Simulation summary

At the TASK level, an O vacancy near the interface of amorphous Al2O3 on monolayer WSe2 (3.2 Å into the amorphous Al2O3 from interface 1, at a site bonded to 4 Al) (remark: one site in one model; shallow levels aren't counted; includes a wider rearrangement of the stack; the defect moves or rebonds away from this site; a lower structure may be missing) shows a thermodynamically stable charge state over the entire 1L-WSe2 band gap of 2 e.